Calculated properties

Within BEEF-vdW, Nb3Zn (Pm-3n) is found to have a formation energy from the elements of 0.02 eV/atom.
NbPd3 (P63/mmc) was studied in r²SCAN+SOC, where its formation energy from the elements equals -0.42 eV/atom.